Calculated properties

According to LDA (VWN), Co3NiSi8 (space group Cmmm) (+2% uniaxial strain along [100]) has a density of states within about 0.4 eV of the Fermi energy of 0.287 states/eV per atom.

At the GGA-PBEsol level, Rb2HgF4 (space group No. 139) (external pressure of 2 GPa) shows a harmonic mean of the directional hole effective masses of 0.801 m_0.